{"compound": "Sn3Se2S", "space_group": "Immm", "method": "hybrid DFT (HSE06)", "computed band gap [eV]": 0.00}
{"compound": "NdNiB5O10", "space_group": "P21/c", "method": "hybrid DFT (HSE06)", "remark": "4f levels left out", "computed band gap [eV]": 5.19}